First-principles data

orthorhombic Ag-Pd-Pt compound Ag2PdPt5 [Amm2, No. 38]
functional: PET-OMAD-S (machine-learned potential)
K0: 210 GPa

orthorhombic Hf2O8PbSi [Cmm2, No. 35]
functional: PBEsol
K0: 208 GPa